Computed values

formula; symmetry; system; theory; work function [eV]
rhombohedral Ba2Mg2Pd3Ag12(10-11) surface; R-3m, rhombohedral; -; DFT (r2SCAN); 3.21
orthorhombic LiCa2AlSi2(010) surface; Pmc21, orthorhombic; -; DFT (r2SCAN); 2.25
hexagonal PrSiC6(0001) surface; P6/mmm, hexagonal; -; r2SCAN+rVV10; 3.27
Au2Ti4N3; P-3m1; (0001) surface; DFT (r2SCAN); 4.26
Hg2CuTi-type Mn2NiAl(110) surface; -; -; DFT (r2SCAN); 4.59
trigonal Ti12Pt2Au4C9(0001) surface; P-3m1, trigonal; -; DFT (r2SCAN); 3.65
BaSrScGaSnO3; Pbcm; (011) surface; DFT (r2SCAN); 2.56
eta′-Cu6Sn5(102) surface; -; -; RPBE; 4.19
cubic Li2MgNi(110) surface; F-43m, cubic; spin polarization neglected; DFT (r2SCAN); 3.52
orthorhombic CaIrSi(101) surface; Pnma, orthorhombic; -; DFT (r2SCAN); 2.38
LiCr4N5; P-1; (-131) surface; DFT (r2SCAN); 4.28
orthorhombic ZrSn2(001) surface; Fddd, orthorhombic; -; DFT (r2SCAN); 3.97
hexagonal Re3B4(10-10) surface; P63/mmc, hexagonal; -; DFT (r2SCAN); 4.91
NiGe2; P4/mbm; (101) surface, no spin; DFT (r2SCAN); 4.68
trigonal Hf2TaW3(10-10) surface; P-3m1, trigonal; -; DFT (r2SCAN); 3.81
monoclinic Hf5Pb2B8(001) surface; C2/m, monoclinic; -; DFT (r2SCAN); 4.53